Simulation summary

[GGA-PBEsol] CuNb2O6 in P-1, Fe substituting for Cu, 1 in 4 (remark: not the ground state): calculated largest eigenvalue gap in the neighborhood of the Fermi level = 0.930 eV, calculated E_LUMO − E_HOMO = 0.033 eV [experiment: CuNb2O6 (phase not stated): band gap 1.9 eV (powder, p-type, solution combustion synthesis, calcined at 600 C)]
[DD-PBE0] tetragonal CsNaSe in P4/nmm, neutral hydrogen in an interstitial position, supercell size: 24 atoms: calculated largest eigenvalue gap in the neighborhood of the Fermi level = 2.347 eV, calculated E_LUMO − E_HOMO = 2.347 eV, cell spin magnetic moment = 1 μ_B, highest spin moment of any atom = 0.324 μ_B